Simulation summary

crystal; space group; case; functional; remark; result; lab value
aluminum indium nitride Al2InN3; #71; -; WC; -; calculated minimum direct band gap 2.334 eV; -
CaAl2Si2-type BaCd2As2; P-3m1; -; PET-OMAD-S (machine-learned potential); -; bulk modulus B0 47 GPa; -
ordered Mg0.5Zn0.5O; #6; shear strain of +0.75% between the [001] and [010] directions; HSE06@PBE; -; calculated electronic band gap 3.44 eV; Mg0.5Zn0.5O (alloy): band gap = 4.5 eV (film, metastable solid solution)
beta-Li3Sb; -; -; DFT (r2SCAN); without LO-TO splitting; ω_max(Γ) 345 cm⁻¹; -
mercury manganese selenide HgMnSe2; #160; -; SCAN; -; magnetization M 1.25 Bohr magnetons per atom; -
Au; Cmcm; -; DFT-PBE; -; "N(E) within ~0.2 eV of EF 0.303 states/eV per atom; average band velocity magnitude at EF 12.61 10⁵ m/s; isotropic shear modulus μ (Hill approximation) 21.81 GPa; VRH Young's modulus 62.13 GPa; energy relative to fcc 11.08 meV/atom; Poisson's ratio (Voigt–Reuss–Hill average) 0.424"; "Au (Fm-3m): shear modulus = 27.5 GPa; Au (fcc, Fm-3m): Young's modulus = 78 GPa, Poisson's ratio = 0.425 (293 K)"
intermetallic CuCo7; #35; -; DFT-PBE; -; V/N 11.0 Å3/atom; -
ordered Pt2Ge0.5Si0.5; #12; -; optB86b-vdW; -; V/N 16.2 Å3/atom; -